DFT results

crystal & symmetry & method & static εr \\
\hline
orthorhombic K3TaSe4 & Pnma & r2SCAN and r2SCAN+rVV10 & 8 \\